C6H8N2O3S (space group P2_1/c) by r2SCAN+rVV10 => shortest H–N distance 1.01 Å, shortest C–H distance 1.08 Å, shortest C–N distance 1.37 Å, shortest C–C bond length 1.38 Å, shortest O–S distance 1.46 Å